Computed values

HISS run on O vacancy in the vicinity of the a-SiO2/a-Hf0.5Zr0.5O2 interface, site with 1 Si and 1 Zr neighbors in amorphous Hf0.5Zr0.5O2, 0.3 Å away from interface 1 (remark: one site in one model; a metastable level in HSE06; a lower structure may be missing; the same calculation in HSE06 missed its lab check) finished: E(+2/+1) − EV, with EV of amorphous Hf0.5Zr0.5O2 = 4.61 eV